Compound & System & Functional & Remark & ¹⁷O C_Q [MHz] & EFG asymmetry parameter η \\
\hline
melt-quenched amorphous InGaZnO$_4$ (quench rate 270 K/ps) & O atom (bonded to 1 In and 3 Zn; 2.98 Å from the defect) at an O vacancy holding one H (charge +1; as H on metal; the missing O was bonded to 1 In, 1 Ga and 2 Zn; nearest metals Ga at 1.9 Å, In at 2.2 Å, Zn at 2.3 Å, Zn at 2.5 Å and Zn at 3.6 Å) & r2SCAN & such values missed their lab check; a learned potential made the glass; includes a lasting rearrangement of the glass & 0.71 & 0.88 \\